Calculated properties

Ta$_{2}$WMo$_{2}$S$_{10}$ [Cm] by r2SCAN+D3(BJ) => atomic volume 18 Å³/atom
HfFe$_{6}$Ga$_{6}$ [Immm] by r²SCAN => electronic density of states near the Fermi level (within about 0.4 eV) 0.457 states/eV per atom, spin polarization near E$_{F}$ 1.36 %, max. atomic spin moment m$_{s}$ 2.548 μB
ordered BaSe$_{0.25}$Te$_{0.75}$ [Cmmm], neutral vacant Te site ($\mathrm{Va_{Te}}$) (site 2 of 2), 32-atom supercell, elemental reference states by r2SCAN+D3(BJ) (remark: doubtful) => defect formation energy 4.6 eV
Y$_{3}$N$_{2}$ [R-3m] by HSE => electronic density of states near the Fermi level (within about 0.4 eV) 0.472 states/eV per atom
VMo4 [R-3m], (0001) surface, 13.4 Å film by mBEEF => electronic density of states near the Fermi level (within about 0.2 eV) 0.835 states/eV per atom
Nb$_{5}$S$_{2}$ [P-1], neutral vacant Nb site ($\mathrm{Va_{Nb}}$) (13-fold site), 28-atom supercell by HSE => electronic density of states near the Fermi level (within about 0.4 eV) 0.513 states/eV per atom
Y$_{8}$GaAl$_{2}$ [P-1], neutral vacant Y site ($\mathrm{Va_{Y}}$) (next to 3 Al, 1 Ga and 7 Y), 33-atom supercell, elemental reference states by HSE (remark: doubtful: it includes the strain energy of another functional's geometry) => defect formation energy 1.2 eV
Mn$_{2}$Ir$_{2}$Ni$_{5}$ [C2/m] by r²SCAN => mass density 12.01 g cm⁻³, average distance from each atom to its closest neighbor 2.523 angstrom, unit-cell edge length a 11.03 angstrom, b-axis length 3.571 angstrom, c lattice constant 5.813 angstrom, lattice parameter β (conventional cell) 107.9 °
ordered Mg$_{0.625}$Zn$_{0.375}$ [C2/m], Ga-on-Zn substitution ($\mathrm{Ga_{Zn}}$) (next to 8 Mg and 4 Zn), substitution level 1/12 by optB88-vdW => electronic density of states near the Fermi level (within about 0.4 eV) 0.312 states/eV per atom
ScGa5Al2N8 [Cm], Sn substituting for Ga (site 5 of 5), 1 in 10 by r²SCAN => substitution energy 3.4 eV
purple plague (AuAl2) [Fm-3m], Hf substituting for Au, 6.25% Hf by r²SCAN (remark: doubtful: the k-mesh, or the interpolation on it, may be too coarse) => electronic density of states near the Fermi level (within about 0.4 eV) 0.298 states/eV per atom
HgTe [P3221], Sc substituting for Hg, 1 in 12 by r²SCAN (remark: doubtful) => substitution energy -2.0 eV
Sr3Pd2As3 [Cmcm], (001) surface, 7.9 Å film by MS1 (remark: doubtful: it includes the strain energy of another functional's geometry) => surface energy σ 0.7 J/m2
ordered In$_{0.375}$Al$_{0.625}$N [Cm], Pb-on-Al substitution ($\mathrm{Pb_{Al}}$) (site 4 of 5), substitution level 1/10 by RS-DDH => calculated widest gap in the density of states around E$_{F}$ 1.217 eV, calculated electronic gap between occupied and empty levels 0.000 eV
MgLa$_{3}$Pt$_{2}$AuIn$_{2}$ [Amm2], Ag-on-In substitution ($\mathrm{Ag_{In}}$), substitution level 1/8 by PET-OMAD-S (machine-learned potential) => substitution energy 0.6 eV
(010)-oriented Ag$_{2}$GeSTe$_{2}$ surface [Cmc2$_{1}$], 3.6 Å thick by r²SCAN => ionisation energy 5.4 eV
Pb$_{4}$Cd$_{2}$Te$_{5}$Se [C2/m] by GGA-PBEsol => Hill-averaged shear modulus G$_{H}$ 21.83 GPa, aggregate Young's modulus Y (VRH) 56.83 GPa, Poisson's ratio (Voigt–Reuss–Hill average) 0.301, isotropic aggregate V$_{P}$ 3.093 km s⁻¹, transverse sound velocity v$_{t}$ of the polycrystalline aggregate 1.649 km s⁻¹, elastic-constant Debye temperature T$_{D}$ 175.5 K
Hf$_{4}$ZrSe$_{8}$Te$_{2}$, neutral Zr on the Hf site ($\mathrm{Zr_{Hf}}$) (site 2 of 4) in a sheet, 30-atom supercell by DFT-LDA (remark: doubtful: the cell may not be fully relaxed) => electron affinity 5.3 eV
TlHfS2F [P21/m], (010) surface, 12.7 Å film by GGA-PBEsol => surface energy σ 0.5 J/m2
TaWN [P3m1], neutral N interstitial, 27-atom cell, from the pure elements by PET-MAD-S 1.6 (machine-learned potential) => defect formation energy -1.5 eV
ZrNb$_{2}$Te$_{6}$ [C2/m], isolated sheet, 2L by rVV10 => electronic density of states near the Fermi level (within about 0.2 eV) 0.630 states/eV per atom
Cs$_{2}$Li$_{2}$ThSe$_{4}$ [C2/m], neutral vacant Se site ($\mathrm{Va_{Se}}$) (3-fold site), 27-atom supercell by GGA-PBEsol (remark: doubtful) => net spin magnetic moment per cell 0.218 μB, max. atomic spin moment m$_{s}$ 0.033 μB
(010)-oriented Ba$_{2}$YS$_{3}$ surface [C2/m], 6.3 Å thick by GGA-PBEsol => calculated E$_{gap}$ 0.0 eV
Co3Ge2 [R-3m] by LDA+SOC => electronic density of states near the Fermi level (within about 0.2 eV) 1.188 states/eV per atom, max. atomic spin moment m$_{s}$ 0.175 μB, max. abs. orbital moment on a single atom 0.006 μB